* BiSbTe2S (R3m, #160): r2SCAN+rVV10 bulk modulus 31 GPa
* Y2CuZn3 (Pmm2, #25): r2SCAN bulk modulus 76 GPa
* Ir3Cu (R-3m, #166): r2SCAN bulk modulus 312 GPa
* CsSnS3 (P-1): r2SCAN+rVV10 bulk modulus 19 GPa
* CaCuF5 (C2/c, #15): r2SCAN bulk modulus 74 GPa
* Sr2Au7In (P-4m2, #115): r2SCAN bulk modulus 77 GPa
* Ba5SrO6 (C2/m, #12): r2SCAN bulk modulus 78 GPa
* Sr3LaIn2 (Pmc21, #26): r2SCAN bulk modulus 25 GPa
* Fe6Zn2CN (C2/m, #12): r2SCAN bulk modulus 164 GPa
* K2Al2O(OH)6 (Aea2): r2SCAN bulk modulus 34 GPa
* Ag5Ga (C2/m, #12): r2SCAN bulk modulus 101 GPa
* RbHg3Br7 (C2/m, #12): r2SCAN+rVV10 bulk modulus 14 GPa
* LiHoO2 (P21/c, #14): r2SCAN bulk modulus 117 GPa
* La3SeS2 (Immm, #71): r2SCAN+rVV10 bulk modulus 83 GPa
* Y4PSe2 (R-3m, #166): r2SCAN+rVV10 bulk modulus 74 GPa
* Ni3Sn4 (R-3m, #166): r2SCAN bulk modulus 112 GPa
* Mn2NiPtSb2 (R3m, #160): r2SCAN bulk modulus 114 GPa
* La8CoCu2 (C2/m, #12): r2SCAN bulk modulus 34 GPa
* Sc4Rh3Pd (R-3m): r2SCAN bulk modulus 142 GPa
* Ca4MgIn3 (R-3m): r2SCAN bulk modulus 35 GPa
* CuVO3F (P-1, #2): r2SCAN bulk modulus 115 GPa
* AgCoTe2 (R-3m): r2SCAN+rVV10 bulk modulus 64 GPa
* YAu4Zn3 (R-3m, #166): r2SCAN bulk modulus 110 GPa
* SrCa2SnSe4 (P2/m, #10): r2SCAN+rVV10 bulk modulus 52 GPa
* Sc3SnB (Pm-3m): r2SCAN bulk modulus 88 GPa
* Sm2Co(SO4)2(TeO3)2 (P-1, #2): r2SCAN+U bulk modulus 46 GPa
* La2Pd4Zn3Al (P-4m2, #115): r2SCAN bulk modulus 100 GPa
* K2NaYF6 (Fm-3m, #225): r2SCAN bulk modulus 42 GPa
* YAsO3 (R3m, #160): r2SCAN bulk modulus 74 GPa
* Ti4C2SbAs (P-6m2): r2SCAN bulk modulus 161 GPa
* ZrCoNiZn (F-43m, #216): r2SCAN bulk modulus 151 GPa
* CaGa2SnO6 (R-3, #148): r2SCAN bulk modulus 120 GPa